Calculated properties

At the HSE06 on r2SCAN geometries level, a Ga atom (bonded to 4 O at 1.81 to 1.90 Å) (the lower in coupling of 2 such) in low-density amorphous InGaZnO₄ (4.75 g/cm³) (melt-quench model no. 8, without defects) (remark: such values missed their lab check; a learned potential made the glass) shows a ⁷¹Ga quadrupole coupling C_Q (eQV_zz/h) of 13.6 MHz.